{"compound": "Cs-Ag compound CsAg", "space_group": "No. 109", "system": "(101)-oriented surface, a different cut", "method": "r2SCAN", "remark": "may be polar", "specific surface energy [J/m²]": 0.12}